Calculated properties

Sr$_3$Sn$_2$O$_7$ [I4/mmm, #139], (100) face, top layer Sr$_3$Sn$_2$O$_7$, then Sr$_3$Sn$_2$O$_7$ by r2SCAN meta-GGA -> outer atoms move out from slab middle (Sr) -0.25 Å, outer atoms move out from slab middle (Sn) -0.04 Å
Er2O2Se [P-3m1], (01-11) surface, ending in O over Er, from the bulk band edges by r2SCAN meta-GGA (remark: 4f levels left out) -> electron affinity 2.60 eV